Simulation summary

BLYP predicts that SiGe (Pm) (remark: doubtful: it includes the strain energy of another functional's geometry) has a heat of formation of 0.07 eV/atom. r2SCAN+rVV10+SOC predicts that PbCdPF (P4/nmm) has a heat of formation of -0.88 eV/atom. DFT (PBEsol) predicts that ScGe3B3 (R3m) has a heat of formation of 0.45 eV/atom. DFT (r2SCAN) gives LaPb2NbO6 (P4/mmm) a heat of formation of -2.12 eV/atom. DFT (r2SCAN) predicts that GeInSbTe4 (R3m) (remark: doubtful: it includes the strain energy of another functional's geometry) has a heat of formation of -0.03 eV/atom. DFT (LDA) predicts that RbGaCuP2 (P-4m2) has a heat of formation of -0.20 eV/atom. DFT (PBEsol) gives WSeO6 (P4/mmm) a heat of formation of -1.10 eV/atom. DFT (PBE) predicts that Fe5Co3Ni2 (Cmmm) has a heat of formation of 0.00 eV/atom.